DFT results

V4Cr2O9F3 (#38) by PBE+U => enthalpy of formation -2.58 eV atom⁻¹
Ta4VCN4 (#8) by r²SCAN => enthalpy of formation -1.13 eV atom⁻¹
Pb3Ti2SnO9 (#6) by r²SCAN => enthalpy of formation -2.25 eV atom⁻¹
InGa2As3 (#186) by SevenNet-l3i5+D3(BJ) (machine-learned potential) => enthalpy of formation -0.24 eV atom⁻¹
ordered Sn0.25Si0.75O2 (#12) by r²SCAN => enthalpy of formation -2.56 eV atom⁻¹
ordered Nb0.25Ta0.75O2 (#8) by GGA-PBEsol => enthalpy of formation -2.60 eV atom⁻¹
IrCo3 (#187) by GGA-PBE => enthalpy of formation 0.06 eV atom⁻¹
ordered TaMoGe1.5Si2.5 (#38) by GGA-PBE => enthalpy of formation -0.27 eV atom⁻¹
Cd8SSe4Te3 (P3m1) by PBEsol+D3(BJ) (remark: doubtful: it includes the strain energy of another functional's geometry) => enthalpy of formation -0.36 eV atom⁻¹
KBiZr2O6 (#38) by GGA-PBEsol => enthalpy of formation -2.71 eV atom⁻¹
6H-silicon carbide, relaxed from P63mc polymorph 1 by vdW-DF-cx (remark: doubtful: it includes the strain energy of another functional's geometry) => enthalpy of formation -0.29 eV atom⁻¹; vs measured: formation enthalpy = -65.2 kJ/mol (6H, 298 K)
NbCu (#221) by GGA-PBEsol => enthalpy of formation 0.20 eV atom⁻¹
CuFeCl4 (#65) by AM05 (remark: doubtful: it relaxed to a cell whose proportions differ from the given one's by over 8%) => enthalpy of formation -0.55 eV atom⁻¹
Ba2LaRuO6 (#148) by r²SCAN (remark: not the ground state) => enthalpy of formation -2.65 eV atom⁻¹
ZrTiSe3Te (P21/m) by r2SCAN+rVV10 (remark: doubtful: it includes the strain energy of another functional's geometry) => enthalpy of formation -1.27 eV atom⁻¹
Sn3BrI5 (#156) by rVV10 => enthalpy of formation -0.91 eV atom⁻¹